molybdenum mononitride [Pnma, orthorhombic], diffusion of interstitial oxygen, host N pushed off its site and replaced by O in the relaxed initial state; PBEsol on rescaled r²SCAN geometries (remark: not checked against measurements; the lowest interstitial has a host atom off its site, which may take a high barrier to reach; in the undisturbed crystal it would dissolve less, bind to vacancies much more strongly and perhaps move faster; the small cell strains the saddle, raising its energy; one hop wasn't confirmed by a DFT saddle, so a barrier may be higher; a lower path may have been missed; reaching this path from the most stable site may cost more); migration barrier for diffusion along [010] (without zero-point energy): 2.62 eV; migration barrier for diffusion along [010] (with zero-point energy from r2SCAN): 2.63 eV